1. hexagonal ditungsten nitride (space group P63/mmc), (0001)-plane biaxial strain: +1.6%, cell clamped out of plane: r²SCAN mean distance to the nearest neighbour 2.200 Å, shortest distance from N to its first shell of neighbours 2.200 Å, longest distance from N to its first shell of neighbours 2.200 Å
2. rhombohedral antimony(III) telluride, +1.2% [1-100]/[11-20] shear strain: r²SCAN+D3(BJ) mean distance to the nearest neighbour 3.024 Å, shortest distance from Sb to its first shell of neighbours 2.990 Å, longest distance from Sb to its first shell of neighbours 3.166 Å